First-principles data

When β-Ga2O3 (C2/m) with Se on 1.11% of the O sites (6.3×10²⁰ cm⁻³) (periodic array of neutral dopants, site beside 3 Ga (1 of them tetrahedral), at the undoped r2SCAN lattice, no spin-orbit coupling) is calculated with TASK on r2SCAN geometries (remark: the same calculation in HSE06 missed its lab check; other states lie between the host-like edges), the calculated doping-induced band gap change between the host-like band edges is 0.103 eV.
When Si3Ge (P-4m2) containing 1.5×10²¹ Pb atoms/cm³ in place of 12.5% of the Ge atoms (non-SOC calculation, ordered alloy host at its undoped r2SCAN lattice constants, periodic neutral impurity array) is calculated with LAK on r2SCAN geometries (remark: the same calculation in HSE06 missed its lab check), the calculated doping-induced band gap change between the host-like band edges is -0.235 eV.